Simulation summary

| crystal | space group | system | functional | remark | result |
|---|---|---|---|---|---|
| one Sc atom on a freestanding ML h-BN membrane with a double-vacancy (DV) defect | - | - | RPBE on r2SCAN+rVV10 geometries | not checked against measurements; leaving the opening costs more | ΔE‡ for passage through the sheet, relative to the landing site 1.01 eV |
| bare Ru(0001) slab | - | F atom (bonded to N; one of 3 alike) of intact adsorbed NF3, adsorbed at an areal density of 0.99/nm² | r2SCAN+rVV10 | at best metastable, as a reacted form is lower | bond length d(F-N) 1.41 Å; z − z(top heavy atom of the adsorbate-free surface) 2.8 Å |
| atomistic model 3 of SiO2 on the (001) surface of silicon | - | Si atom (bonded to 4 Si at 2.36 to 2.43 Å; 0.5 Å into the Si from the interface) in a stack | HSE06 ΔSCF | atoms' shifts narrowly missed their lab check; one small model of the interface; the frozen core made Si's shifts 12% too large in test molecules | Si 2p CLS vs. mean BE inside the Si 0.11 eV |
| methylated amorphous SiO2 with 2.8 Si-CH3/nm² and 1.4 OH/nm² (model of SiOCH) | - | inhibitor layer of HCOOH (bound by HCOOH + OH* → CHO2* + H2O), 1.45 nm² periodic slab model | optB88-vdW//r2SCAN+rVV10 | r2SCAN+rVV10 missed its lab check on layers' densities and losses; one patch of a glass that a learned potential made; the slab may have a lower form | ΔE_rxn per added molecule, 0 → 0.7 nm⁻² 0.05 eV |
| non-crystalline Al2O3 with 7.2 surface OH groups per square nanometer | - | reaction O-H* + MoCl5 → O-MoCl4* + HCl at a full inhibitor layer of ethanol (bound by EtOH + OH* → C2H5O* + H2O; 5.4 per nm²), less one molecule per cell,, 1.11 nm² periodic slab model | optB88-vdW//r2SCAN+rVV10 | not checked against measurements; from a constrained structure, not a true saddle; one patch of a glass that a learned potential made; the slab has a lower form | ΔE‡ relative to the separated reactants 0.74 eV; activation barrier from the adsorbed state 1.83 eV; ΔE_TS = E_TS(with inhibitor) − E_TS(without inhibitor), best site on each surface 1.97 eV |
| charge-compensated Mo-doped monoclinic ZrO2 (P21/c) with Mo on 6.25% of the metal sites and metal vacancies on 3.12% of the metal sites | - | zero external stress, random alloy modelled by one Zr29Mo2O64 SQS | r2SCAN | - | average low-frequency dielectric constant at constant strain 21.2; smallest principal value of ε_r^S (static) 18.3; intermediate principal static dielectric constant at constant strain 22.3; maximum principal value of the clamped static dielectric tensor (constant strain) 23.0 |
| substitutional F at the O site in a-InGaZnO with In:Ga:Zn = 1:3:6 | - | O site with Ga–O = 1.84 Å and Zn–O = 1.99, 2.01, 2.07 Å before defect formation, E_F = E_CBM, chemical potentials from ½F2 and ½O2 | HISS | a learned potential made the glass; not checked against measurements; one site in one model | formation energy at charge +1 -0.22 eV; formation energy at charge -1 0.40 eV |
| bare Cu(111) slab | - | surface Cu atom (bonded to H and 9 Cu, and to Si of the adsorbate; 0.1 Å above the adsorbate-free surface's top heavy atom; one of 2 alike) beside the adsorbed product of the step SiH4 → SiH3* + H*, adsorbed at an areal density of 1.14/nm² | r2SCAN+rVV10 | the product may have lower forms | bond length d(Cu-H) 1.75 Å; smallest bond length d(Cu–Cu) 2.48 Å; maximum Cu–Cu bond length 2.59 Å; Cu(surface)-Si(adsorbate) bond distance 2.50 Å |
| shorted FeCAP made of (001)-oriented Pca21 Hf0.5Zr0.5O2 and Mo(110) electrodes | - | 8 cation planes thick, ordered alloy, bcc Mo strained to fit the film, abrupt single-domain model, polarization counted from cubic fluorite, polarized from bottom to top, with one O vacancy between cation planes 1 and 2 from the bottom, on a site that is fourfold in the bulk, one per 79 Å², neutral cell | RPBE on r2SCAN+rVV10 geometries | not checked against measurements; the defect is spread over several sites | uncorrected E_vac relative to O2 at 0 K 4.99 eV |
| Ni4YB | P6/mmm | relaxed using the r2SCAN functional | PBEsol + Boltzmann transport with a constant relaxation time | the same calculation in r2SCAN missed its lab check on Hall coefficients for a constant mean free path; a component's sign depends on the scattering that is assumed; so anisotropic that a polycrystal's value can lie far from the mean | ordinary low-field Hall coefficient R_H for B ∥ a at 295 K (negative for electrons) 2.13 ×10⁻¹⁰ m³/C; normal Hall coefficient at 295 K in a weak magnetic field parallel to c (negative for n-type conduction) 2.88 ×10⁻¹⁰ m³/C; directional mean of the ordinary Hall coefficient for ω_cτ ≪ 1 at 295 K (R_H < 0 for electrons) 2.38 ×10⁻¹⁰ m³/C |
| O vacancy near the interface of SiO2 on the polar faces of 4H-SiC | - | 3.4 Å into a-SiO2 from interface 1 (a-SiO2 on Si-face (0001) 4H-SiC), 2 Si neighbors | HSE06 | one site in one model; this method missed its lab check; includes rebonding | ΔQ (+2/0) 16.1 amu^½ Å |
| amorphous form of InGaZnO4 | - | O atom (bonded to 1 In and 2 Ga; 2.02 Å from the defect) at an O vacancy (charge +2; the missing O was bonded to 1 In, 2 Ga and 1 Zn; nearest metals Ga at 2.2 Å, Ga at 2.2 Å, In at 2.3 Å, Zn at 2.7 Å and In at 3.3 Å) | r2SCAN | not checked against measurements; a learned potential made the glass; without the cell's charged background, about 0.2 eV higher per unit of positive charge; with the core hole its sign may differ | initial-state oxygen 1s core-electron binding energy minus its mean value in the film without defects 0.06 eV; initial-state O 1s core-level binding energy shift relative to the same atom in the defect-free structure 0.17 eV |
| N vacancy in the interfacial region of pseudomorphic Al0.25Ga0.75N on GaN(0001) | - | depth 1.6 Å in GaN, interface 1 = Ga-polar (0001) GaN meeting Al0.25Ga0.75N, 4 Ga nearest neighbours | HISS | one site in one model; a metastable level in HSE06; the same calculation in HSE06 missed its lab check | E(+3/+2) − E_V, with E_V of GaN 0.92 eV; E(+2/+1) − E_V, with E_V of GaN 0.86 eV |
| the third intermediate in the aqueous cleavage of the Ta-O bond of TaO(OH)2-OTaO(OH)2 (a cluster model of Ta2O5) by two HF | - | 3 further explicit waters, etchant at 1 mol/L, its parts already together, a path on which the metal first binds the new group; at this point: with the bond whole and a new group other than water on the metal | B3LYP-D4/C-PCM | - | Ta(central)–O(leaving) bond length 1.919 Å |
| diamond-cubic Ge | Fd-3m | interstitial Au, charge +1, no free-carrier scattering | HSE06 (partly with r2SCAN force constants) + T-matrix and Boltzmann transport | the same calculation in r2SCAN missed its lab check on dopants that give free carriers; rough, as an atom is too loosely held to be harmonic | κ_lat(300 K) at a defect concentration of 1×10¹⁷ cm⁻³ 66.1 W m⁻¹ K⁻¹; lattice thermal conductivity κ_L (300 K, 1e18 defects/cm³) 63.2 W m⁻¹ K⁻¹; lattice thermal conductivity (LTC) with 1 × 10^19 defects/cm^3 at room temperature 51.3 W m⁻¹ K⁻¹; k_ph (300 K, defect conc. 1e20 cm⁻³) 27.4 W m⁻¹ K⁻¹ |
| reaction MoH(Cp)* → Mo(Cp)* + H* on Mo(110) | - | - | rev-vdW-DF2 | - | transition-state Mo–H bond length for the bond being broken 2.90 Å; magnitude of the imaginary frequency at the transition state in the rigid-slab approximation 621 cm⁻¹; Bader charge on the adsorbate in the transition state (net) -1.52 e; ZPE(TS) − ZPE(reactant state) -0.04 eV |